SnGeSi2O8 [Pm], -2.25% biaxial strain in the (100) plane by HSE06@PBE → computed band gap 4.67 eV
zinc-blende CdS [F-43m] by PBEsol+D3(BJ) → computed band gap 1.03 eV [experiment: band gap = 2.42 eV (sphalerite, 298 K)]
wurtzite aluminum arsenide [P6₃mc, no. 186], +3% (0001) biaxial strain by PBE0@PBE → computed band gap 2.42 eV [experiment: unstrained AlAs (F-43m): band gap = 2.2 eV (298 K)]
trigonal ordered Sc₀.₅Al₁.₅BN₃ [P3m1, no. 156], under 8 GPa by DFT (LDA) → computed band gap 2.38 eV
BaLiTeF [P4/nmm] by DFT (r2SCAN) → computed band gap 3.06 eV
tetragonal ordered Na₀.₄Li₀.₆F [I4/mmm, no. 139], -3% (001) biaxial strain by DFT (r2SCAN) → computed band gap 8.29 eV
RbGeI3 [Pm-3m] by DFT (r2SCAN) → computed band gap 0.57 eV
hexagonal AlBN₂ [P6̄m2, no. 187] by PBE+D3(BJ) → computed band gap 3.00 eV
monoclinic ordered Ga₀.₅Al₀.₅P₀.₇₅As₀.₂₅ [Pm, no. 6], ε_biax = +3.6% in the (100) plane, all other strains zero by HSE06@PBE → computed band gap 1.72 eV
cubic sodium tantalum oxide [Pm3̄m, no. 221], +2% (001) biaxial strain by GW (G0W0@PBE) → computed band gap 3.41 eV [experiment: unstrained NaTaO3 (perovskite): band gap = 4.0 eV (approximate value)]
ilmenite sodium antimonate, +1% (0001) biaxial strain by DFT (LDA) → computed band gap 2.55 eV [experiment: unstrained NaSbO3 (ilmenite, R-3): band gap = 3.6 eV]
SnWO5 [Pm] by HSE06@PBE → computed band gap 2.08 eV
monoclinic ordered Sn₀.₂₅Ge₀.₇₅Se [Pm, no. 6], uniaxial strain ε = -3.6% along [010] by hybrid DFT (HSE06) → computed band gap 0.90 eV
Hf2N2O [Cmc21] by HSE06@PBE → computed band gap 4.44 eV
SnHfSiO6 [P2], on the lattice of SnGeSiO6 by DFT (PBE) → computed band gap 3.40 eV
trigonal Sc₂VN₃ [P3̄m1, no. 164], uniaxial strain ε = +3.6% along [112̄0] by DFT (PBE) → computed band gap 0.00 eV
cubic ordered Al₀.₇₅In₀.₂₅N [Pm3̄m, no. 221] by DFT (PBEsol) (remark: doubtful) → computed band gap 1.94 eV
Y6ScInN8 [C2/m], +2.25% uniaxial strain along [001] by r²SCAN+rVV10 → computed band gap 0.91 eV
monoclinic sodium hydroxide, ε_biax = +2% in the (001) plane, all other strains zero by hybrid DFT (HSE06) → computed band gap 4.73 eV
tetragonal ordered HgSe₀.₅Te₀.₅ [P4̄m2, no. 115] by HSEsol → computed band gap 0.00 eV
tetragonal LaTaO₄ (lanthanum tantalate) [P4̄m2, no. 115] by LAK → computed band gap 2.60 eV
MoRu [P-6m2], +1% uniaxial strain along [11-20] by DFT (r2SCAN) → computed band gap 0.00 eV [experiment: unstrained Mo0.5Ru0.5 (alloy): band gap = 0 eV (a metal, no gap)]
trigonal Ga₃PAs₂ [P3m1, no. 156] by B3LYP → computed band gap 1.64 eV
BiSbSeTe2, sheet by DFT (PBE) → computed band gap 0.72 eV
Mo₃Se₅S, sheet by DFT (PBEsol) → computed band gap 1.50 eV
rhombohedral bismuth(III) selenide [R3̄m, no. 166] by mBJ → computed band gap 0.63 eV [experiment: band gap = 0.27 eV (tetradymite, 298 K)]
orthorhombic ordered Mg₀.₅Cd₀.₅S₀.₅Se₀.₅ [Pmm2, no. 25] by HSE06@PBE → computed band gap 2.40 eV
Ba2HfZrO6 [P4/mmm] by HSE06@PBE → computed band gap 5.17 eV
BeZnS2 [P3m1], +3% biaxial strain in the (0001) plane by GLLB-SC → computed band gap 4.76 eV
orthorhombic ordered Ba₀.₅Sr₀.₅TiO₃ [Amm2, no. 38], uniaxial strain ε = -4.5% along [001] by DFT (r2SCAN) → computed band gap 2.10 eV [experiment: Ba0.5Sr0.5TiO3 (alloy, Pm-3m): optical gap = 3.96 eV (film)]
tetragonal TiWO₅ [I4mm, no. 107], under 12 GPa by DFT (LDA) → computed band gap 0.67 eV
rhombohedral Cs₆OBr₄ [R3̄c, no. 167] by PBE0 → computed band gap 3.82 eV